Calculations on Co2Ni5Pd2 in C2/m with r2SCAN meta-GGA yield an electric field gradient V_zz at Co of 3.34 ×10²¹ V/m², a Co quadrupolar asymmetry parameter η_Q of 0.03, a modulus of the cobalt nuclear quadrupole coupling e²Qq/h of 33.9 MHz, a position of the highest-frequency peak in the cobalt NQR spectrum of 7.27 MHz, an electric field gradient V_zz at Pd of -0.94 ×10²¹ V/m² and a Pd quadrupolar asymmetry parameter η_Q of 0.57. Calculations on cubic Al₅La₃S₁₂ in Ia3̄d, No. 230 with HSE06 hybrid DFT yield a computed band gap of 3.0 eV.